When Ta2C (0001) on top of cubic CdS (111)A is calculated with r2SCAN+rVV10 with HSE06 band edges (remark: this method failed a lab check: a barrier's change between two metals on one substrate), the electron barrier is 0.16 eV and the hole barrier is 1.95 eV.